## amorphous In-Ga-Zn oxide (In:Ga:Zn = 3:1:2), 12 Ga atoms, defect-free, quenched sample 3
DFT-r2SCAN results
remark: not checked against measurements; a learned potential made the glass
initial-state Ga 1s XPS shift (std. dev. over atoms): 0.21 eV
most negative deviation of the initial-state gallium 1s binding energy from its mean: -0.39 eV
largest positive deviation of the initial-state Ga 1s core-electron binding energy (CEBE) from its mean over the atoms: 0.34 eV

## hafnium nitride (HfN) (space group Fm-3m), Ti_Hf center
PBEsol on r2SCAN geometries results
remark: not checked against measurements
E_sol(Ti), μ_Ti = E_bulk(Ti), μ_Hf = E_bulk(Hf): 0.07 eV